Simulation summary

Within DFT-HSE06, hexagonal lanthanum oxysulphide (space group P-3m1) is found to have a HSE06 lattice thermal conductivity along the most conductive direction at room temperature of 11.27 W/m·K.

neodymium oxyselenide (space group P-3m1) was studied in DFT-HSE06, where its HSE06 lattice thermal conductivity along the most conductive direction at room temperature equals 14.01 W/m·K.

Within DFT-HSE06, lanthanum oxytelluride (space group P-3m1) is found to have a HSE06 lattice thermal conductivity along the most conductive direction at room temperature of 8.50 W/m·K.

Within DFT-HSE06, AlRhO3 (aluminum rhodium oxide) (space group P6_3/mmc) is found to have a HSE06 lattice thermal conductivity along the most conductive direction at room temperature of 111.62 W/m·K.

orthorhombic lutetium orthoaluminate was studied in DFT-HSE06, where its HSE06 lattice thermal conductivity along the most conductive direction at room temperature equals 11.06 W/m·K.

Y6UO12 (yttrium uranium oxide) (space group R-3) was studied in DFT-HSE06, where its HSE06 lattice thermal conductivity along the most conductive direction at room temperature equals 5.47 W/m·K.

Within DFT-HSE06, AgAlSiTe4 (space group I-4) is found to have a HSE06 lattice thermal conductivity along the most conductive direction at room temperature of 2.42 W/m·K.

Within DFT-HSE06, lutetium oxysulphide (space group P-3m1) is found to have a HSE06 lattice thermal conductivity along the most conductive direction at room temperature of 15.67 W/m·K.

dolomite-type barium titanium borate (space group R-3) was studied in DFT-HSE06, where its HSE06 lattice thermal conductivity along the most conductive direction at room temperature equals 4.20 W/m·K.

Within DFT-HSE06, stannite Cu2ZnSiTe4 is found to have a HSE06 lattice thermal conductivity along the most conductive direction at room temperature of 7.75 W/m·K.

Ga2SiTe (space group I-42d) was studied in DFT-HSE06, where its HSE06 lattice thermal conductivity along the most conductive direction at room temperature equals 11.69 W/m·K.